[RPBE//rev-vdW-DF2] elementary step CNH2* → NH2* + C* on TaSi2(10-12) with Si termination (remark: not checked against measurements; the surface itself rearranges): reaction energy relative to isolated adsorbed species, without coadsorbate interactions = -0.46 eV
[rev-vdW-DF2] the reaction MoOCl4* → MoCl4* + O* on Mo(321) (remark: this method missed its lab check; it probably has a faster way to split; only an estimate, as no saddle converged; further bonds break past the saddle): intrinsic activation energy of the surface step, from the adsorbed reactant = 0.28 eV, transition-state energy relative to the gas-phase reactant = -6.59 eV
[r2SCAN+rVV10] clean Si(001)-(2×1) surface, reaction NH3(g) → NH2* + H* (dissociative adsorption) at the two atoms of one dimer (bare Si and bare Si), 2.36 nm² supercell: d(N-Si) of the new bond, product = 1.72 angstrom, d(H-Si) of the new bond, product = 1.49 angstrom
[r2SCAN+rVV10] bulk CoCl2 (R-3m), etch reaction CoCl2(s) + 2 Hhfac(g) → Co(hfac)2(g) + 2 HCl(g) (remark: another spin state is close in energy): net reaction energy per atom removed = 1.45 eV
[transition-state theory on r2SCAN+rVV10] borophosphosilicate glass with three B and two P to 14 Si (modelled as Si28B6P4O75), reaction B-O + H2O → B-OH + H-O of one molecule with one B-O bond, at one 1.35 Å bond picked as typical, with the attacked B bonded to 3 O, and the leaving O to 1 B and 1 Si at an angle of 142° to the bond (remark: not checked against measurements; the glass is a bond-switching model; no tunnelling or back reaction): log10 of the attempt frequency in s⁻¹ at 25 °C, including the zero-point energy factor = 13.4, log10(k/s⁻¹) at 400 °C, with the molecule already next to the bond = 2.7, log10 of the reaction rate per bond in s⁻¹ at 400 °C, in equilibrium with the gas at 1 bar = -0.5, log10 of the attempt frequency in s⁻¹ at 400 °C, including the zero-point energy factor = 12.3, log10(k/s⁻¹) at 900 °C, with the molecule already next to the bond = 6.5, log10 of the reaction rate per bond in s⁻¹ at 900 °C, in equilibrium with the gas at 1 bar = 1.8
[HISS + one-dimensional multiphonon theory with HSE06 coupling] wurtzite gallium(III) nitride, Mn–vacancy complex (Mn_Ga–V_Ga), spin magnetic moments of 4 and 5 μB in charge states +1 and 0, respectively (remark: a lower electronic state was found; the spin is unsure; from an extrapolated curve; such values missed their lab check badly, and real capture can be far faster): direct non-radiative multiphonon capture cross-section for holes at 300 K, defect initially in charge state 0 = 2.2e-14 cm²
[r2SCAN+rVV10] clean TiN (100) facet, reaction [C6H13S]* + Ru(tmm)(CO)3 → [C6H13S]Ru(tmm)(CO)2* + CO (Ru(tmm)(CO)3 = tricarbonyl(trimethylenemethane)ruthenium) at a full inhibitor layer of hexanethiol (bound by HexSH → C6H13S* + ½ H2; 5.6 per nm²), surface cell area 1.78 nm² (remark: not checked against measurements; from a constrained structure, not a true saddle; its electronic state is in doubt): activation barrier relative to the adsorbed state = 6.78 eV
[RPBE] the coincidence interface of Si-terminated CoSi2(111) with Al-terminated α-Al2O3(0001), matched at 7:4 surface cells, rotated by 19.1°, Al2O3 strained by 4.5% and 4.5% (remark: the same calculation in r2SCAN missed its lab check; an idealized interface; the partner is strained, as a thick film wouldn't be): work of adhesion = 0.30 J m⁻²
[harmonic transition-state theory on rev-vdW-DF2] SiI3N(C(CH3)(NCH(CH3)2))(CH(CH3)2)* → iPr-amd* + SiI3* on the Co/Si-terminated CoSi(100) surface, iPr-amd: N,N'-diisopropylacetamidinate (remark: this method missed its lab check on barriers; an adsorbate has partly split; a lower, chelated state may have been missed; only an estimate, as no saddle converged): log10 kf(200 °C) in s⁻¹ = -5.6, log10 kf(300 °C) in s⁻¹ = -2.3, log10 kf(400 °C) in s⁻¹ = 0.0
[RPBE] Ni at the coincidence interface of Cu(111) with Ti-terminated TiN(111), one solute atom per 0.66 nm², matched at 4:3 surface cells, rotated by 30°, TiN strained by -2.4% and -2.4% (remark: not checked against measurements; an idealized interface, with no sites tried inside the TiN): min E_seg vs. substitutional solute in bulk Cu (E_seg < 0: segregation favored) = -0.20 eV
[LAK on r2SCAN geometries] amorphous 3:1:2 indium-gallium-zinc oxide, Ga atom (bonded to 4 O at 1.82 to 1.87 Å) (the higher in coupling of 2 such), quenched structure 5, no defects (remark: such values missed their lab check; a learned potential made the glass): ⁷¹Ga quadrupole coupling constant (C_Q) = 12.0 MHz
[LAK] Au3Lu (Pmmn, #59), geometry optimized at the r²SCAN level, axis convention a < c < b: areal ballistic conductance for transport normal to the (001) plane = 0.416 ×10¹⁵ S/m², areal ballistic conductance for transport normal to the (100) plane = 0.520 ×10¹⁵ S/m², areal ballistic conductance for transport normal to the (010) plane = 0.554 ×10¹⁵ S/m², areal ballistic conductance for transport normal to the (110) plane = 0.527 ×10¹⁵ S/m², areal ballistic conductance for transport normal to the (101) plane = 0.492 ×10¹⁵ S/m², areal ballistic conductance for transport normal to the (011) plane = 0.508 ×10¹⁵ S/m²